Within PET-OMAD-S (machine-learned potential), HfTi3C2N2 (space group I4/mmm) is found to have a volume per atom of 10.2 Å^3/atom.